DFT results

When Ag₃Ge₅P₆ (space group I-43m, cubic) (gap: own, wavelength: 365, period: 100, width: 30, height: 150) is calculated with Meep, on r2SCAN, the wire-grid polarisation extinction ratio for 365 nm light is 56.9 dB and the WGP transmission T (λ = 365 nm) is 59 %. When LiMgAgSi (space group F-43m, cubic) is calculated with Meep, on r2SCAN+rVV10, the wire-grid polarisation extinction ratio for 365 nm light is 38.8 dB and the WGP transmission T (λ = 365 nm) is 68 %.